| crystal | system | functional | remark | result |
|---|---|---|---|---|
| Pca2₁ HfO₂ with an uncompensated oxygen-vacancy concentration of 3.12% of the O sublattice | (001) film at 0% biaxial strain, Hf32O62 cell, lowest unconstrained path found for polarization reversal in 32 formula units | LDA | not checked against measurements; a path that begins at a vacancy wasn't tried | transition-state energy for polarization switching, relative to the initial polar state 38.1 meV per formula unit |
| CF₂O(ads) on W(110) | - | detailed balance with unit sticking on RPBE//rev-vdW-DF2 | the same calculation in rev-vdW-DF2 missed its lab check on binding energies; some starts fell apart, so it may be short-lived | log10 k_des (s⁻¹) at 200 °C 12.7; log10 k_des (s⁻¹) at 300 °C 13.4; log10 k_des (s⁻¹) at 400 °C 13.8 |
| gaseous HfF3⁺ | singlet, cation of: hafnium trifluoride | ωB97X-D3(BJ) | - | ZPVE 0.167 eV |
| gallium replacing one molybdenum atom 4.6 Å beneath the silicon-terminated (10-11) face of hexagonal MoSi₂ | - | BEEF-vdW on rescaled rev-vdW-DF2 geometries | the same calculation in rev-vdW-DF2 missed its lab check on pure metals | substitutional impurity formation energy (μ_Ga set by gaseous GaH₃ minus 3/2 H₂, μ_Mo by bulk solid Mo) 2.63 eV |